First-principles data

## orthorhombic Co<sub>2</sub>Pt<sub>8</sub>Be<sub>7</sub>Ga<sub>3</sub> intermetallic [Pmmm]
PBEsol, quasi-harmonic to first order results
direction-averaged linear CTE at room temperature from PBEsol: 10.1 ×10⁻⁶ K⁻¹
PBEsol Grüneisen parameter γ at room temperature: 2.08
PBEsol thermal pressure coefficient at room temperature: 6.45 MPa/K
α<sub>a</sub> at room temperature (PBEsol): 6.3 ×10⁻⁶ K⁻¹
α<sub>b</sub> (300 K, PBEsol): 5.4 ×10⁻⁶ K⁻¹
c-axis coefficient of thermal expansion α<sub>c</sub> at room temperature calculated with PBEsol: 18.6 ×10⁻⁶ K⁻¹

## tetragonal Sc<sub>2</sub>WCoOs<sub>4</sub>B<sub>2</sub> [P4/mbm]
PBEsol, quasi-harmonic to first order results
direction-averaged linear CTE at room temperature from PBEsol: 6.1 ×10⁻⁶ K⁻¹
average linear thermal expansion coefficient from 300 to 1000 K calculated with PBEsol: 6.8 ×10⁻⁶ K⁻¹
PBEsol Grüneisen parameter γ at room temperature: 1.82
PBEsol thermal pressure coefficient at room temperature: 5.13 MPa/K